[HSE06] Cu4AgTa in No. 216: volume per atom = 13.4 Å³ per atom
[PET-OMat-S (machine-learned potential)] In2Al2PAs3 in No. 12: volume per atom = 20.5 Å³ per atom